Simulation summary

## monoclinic PbSnBaTe3 (C2/m)
PET-MAD-S 1.6 (machine-learned potential) results
B0: 36 GPa